Calculated properties

Formula  Symmetry  Case  Theory  Remark  Result
CsMg3ZnPAs2  Pmm2  -  sX-LDA  -  calculated minimum direct energy gap 1.431 eV
Ba2PbBi2  Cmc2_1  -  mTASK  -  calculated minimum direct energy gap 0.888 eV
BiSbSe4  P-1  -  PBE0  -  calculated minimum direct energy gap 1.882 eV
CH3N3O2S  P-1  uniaxial [001] strain of +3%, laterally clamped  HSE06+D3  -  calculated minimum direct energy gap 5.897 eV; direction-averaged hole mass mh (harmonic mean) 4.977 m0; total energy per atom referenced to zero strain 0.003 meV per atom; uniaxial stress σ (positive in tension) 0.422 GPa
Pb2AlNbO6  Fm-3m  +2.4% uniaxial strain along [110], other dimensions held  DD-RSH-CAM  -  calculated minimum direct energy gap 4.620 eV
ordered Ge0.5Si0.5O2  P-42_1m  -0.8% (100) biaxial strain  PBEsol+D3(BJ)  -  calculated minimum direct energy gap 3.114 eV
CaBr2  R-3m  -  HSE06 hybrid DFT  -  calculated minimum direct energy gap 5.835 eV
CaAuO2  Cmmm  -  HSE06 hybrid DFT  doubtful  calculated minimum direct energy gap 0.445 eV
Ag5Co2S4Br  I4mm  on the lattice of Na5Co2S4Br  HSE06 hybrid DFT  -  calculated minimum direct energy gap 0.769 eV; largest local magnetic moment (spin contribution) 2.422 μ_B
aluminum tetraoxycarbide  Cmc2_1  -1% (001) biaxial strain  evGW0@PBEsol  -  calculated minimum direct energy gap 6.227 eV
W2MoSe6  P-6m2  -  HSE06+D3  -  calculated minimum direct energy gap 1.782 eV; direction-averaged hole mass mh (harmonic mean) 0.879 m0
SrCu4Sn  F-43m  -  HSE06 hybrid DFT  -  calculated minimum direct energy gap 1.257 eV
GaAl5P5As  P3m1  -  GGA-PBEsol  -  calculated minimum direct energy gap 1.719 eV
Cs2InSb  P2_1/m  -  revTPSS  -  calculated minimum direct energy gap 0.443 eV
Pb3P4  P-43m  -  revTPSS  doubtful: the gap is so narrow that the bands may be crossed or inverted  calculated minimum direct energy gap 0.200 eV
ordered Hg0.4Cd0.6S  R3m  -  r2SCAN meta-GGA  -  calculated minimum direct energy gap 0.635 eV
Na4K2I5Cl  C2/m  with the lattice vectors of Na4Ag2I5Cl  HSE12  -  calculated minimum direct energy gap 5.048 eV
Zn2SnSiAs4  I-42m  -  r2SCAN meta-GGA  -  calculated minimum direct energy gap 0.395 eV
Cd2Al3GaTe8  C2  with the lattice vectors of Mg2Al3GaTe8  HSE06 hybrid DFT  -  calculated minimum direct energy gap 2.430 eV
C5H3BrN2O2  P1  under 4 GPa pressure  DSH  -  calculated minimum direct energy gap 4.398 eV
C12H16NiO2S8  P-1  -  HSE06+D3(BJ)  -  calculated minimum direct energy gap 0.962 eV; direction-averaged hole mass mh (harmonic mean) 1.343 m0
PbZn3SSe3  P3m1  with the lattice vectors of PbCd3SSe3  r2SCAN meta-GGA  -  calculated minimum direct energy gap 1.358 eV
AuAlTe2  I-42d  -  PBEsol+D3(BJ)  -  calculated minimum direct energy gap 0.431 eV
BaSBr  C2/m  -  WC  -  calculated minimum direct energy gap 2.059 eV